Calculated properties

Within VASP (r2SCAN), InP doped with cadmium to a concentration of 1.1×10¹⁵ cm⁻³ at a strain of +0.6% is found to have a binding energy of 42.1 meV and a rms radius of 2.42 nm.